According to HSE06-D3(BJ)//r²SCAN+rVV10 with a CCSD(T) cluster correction, the etch step (*O)2Si(OH)2 + H2O(g) + H2O(g) → (*O)Si(OH)3 + *OH + H2O(g) (H2O breaking the Si-O back bond, with a second H2O as the proton's relay; once the site has reacted with 1 H2O) on a-SiO2 with 4.1 surface OH sites per nm² (reaction site: Si, initial bonds to O: 1.61, 1.63, 1.63 and 1.63 Å, bond broken: 1.63 Å, cell area: 1.45 nm²) (remark: not checked against measurements; one patch of a glass that a learned potential made; one site of one small amorphous model; the surface is metastable, as it has a lower form) has a co-adsorption energy of both molecules before reaction (negative if bound) of -1.29 eV, a reaction energy (from the separated reactants to the separated products) of -0.20 eV, a reaction energy (from the separated reactants to the adsorbed products, before desorption) of -0.67 eV and a desorption energy of the gaseous product of 0.47 eV. At the transition-state theory on HSE06-D3(BJ)//r²SCAN+rVV10 level, the reaction Si2H6(g) → SiH3* + SiH3* (dissociative adsorption) at the two atoms of one dimer (bare Si and bare Si) on H-precovered Si(001)-(2×1), reaction site excepted, with one Sb atom in the subsurface directly under the site (A = 2.36 nm² per surface cell) (remark: r2SCAN+rVV10 missed its lab check on barriers; a lower path may exist) shows a log10 of the rate of crossing the barrier in s⁻¹ (from the gas at 1 Torr, per free site, 400 °C) of -5.4, a log10 of the rate of crossing the barrier in s⁻¹ (from the gas at 1 Torr, per free site, 600 °C) of -3.7, a log10 of the rate of crossing the barrier in s⁻¹ (from the gas at 1 Torr, per free site, 800 °C) of -2.5, a log10 of the rate of crossing the barrier in s⁻¹ (from the gas at 1 Torr, per free site, 1000 °C) of -1.7, a log10 of the rate constant of crossing the barrier in s⁻¹ (from the adsorbed state, 400 °C) of 0.6 and a log10 of the rate constant of crossing the barrier in s⁻¹ (from the adsorbed state, 600 °C) of 3.2. At the HSE06 level, oxygen interstitial in a-InGaZnO4 (at a site where it rests at charge 0 as a peroxide ion, with O bonded to Ga at 2.05 Å, and O bonded to In at 2.15 Å, In at 2.21 Å, In at 2.65 Å, Fermi level at the conduction band minimum, against ½O2) (remark: a learned potential made the glass; not checked against measurements, and a related check on crystals missed; a single hole may be bound too weakly; one site in one model) shows a formation energy (charge -1) of 0.61 eV. At the PBEsol level, a free-standing 0.45 nm diameter [100] nanowire of cubic cobalt aluminide (CoAl) [Pm-3m, #221] (periodic Al2Co2 cell of 4 atoms, current parallel to the wire, at 300 K) (remark: not checked against measurements) shows a ballistic conductance of 2.66 G₀, a ballistic conductance per cross-sectional area of 1.29 ×10¹⁵ S/m², a ratio to the bulk's ballistic conductance per area of 2.66, a ratio to the bulk's conductivity (at the same constant relaxation time) of 2.79 and a share of the ballistic conductance in the majority spin channel of 42 %. At the rev-vdW-DF2 level, the surface reaction WOBr_ads → WO_ads + Br_ads on single-crystal W(110) shows a W-Br distance in the transition state (breaking bond) of 3.35 Å, a magnitude of the transition state's imaginary frequency (rigid slab) of 63 cm-1, a net Bader charge on the adsorbate in the transition state of -1.00 e and a zero-point correction to the forward barrier of -0.01 eV. According to scalar-relativistic r²SCAN, a pair of neutral Si and Cr atoms in vacuum (most stable electronic state found within the spin-unrestricted approach) has an expectation value of S² (1 Å apart) of 2.01, an expectation value of S² (1.1 Å apart) of 6.01, an expectation value of S² (1.2 Å apart) of 6.05, an expectation value of S² (1.3 Å apart) of 6.06, an expectation value of S² (1.4 Å apart) of 6.09 and an expectation value of S² (1.5 Å apart) of 6.15. At the a collision-limit estimate on r²SCAN-D4//PBE0-D3(BJ) level, the gas-phase reaction NbCl4Br → NbCl4 + Br (remark: not checked against measurements) shows a log10 of an upper bound on the high-pressure rate constant in s⁻¹ (200 °C) of -9.4, a log10 of an upper bound on the high-pressure rate constant in s⁻¹ (300 °C) of -4.9 and a log10 of an upper bound on the high-pressure rate constant in s⁻¹ (400 °C) of -1.7. According to transition-state theory on PBE0-D3(BJ), the gas-phase reaction Sn(OtBu)4 + HF → SnF(OtBu)3 + tBuOH (remark: not checked against measurements; the saddle lies below the separated products; the reactants first form a complex; the barrier from the reactants' complex may be much higher) has a log10 of the rate per molecule in s⁻¹ under 100 Pa of the co-reactant (200 °C) of 5.1, a log10 of the rate per molecule in s⁻¹ under 100 Pa of the co-reactant (300 °C) of 4.7 and a log10 of the rate per molecule in s⁻¹ under 100 Pa of the co-reactant (400 °C) of 4.4.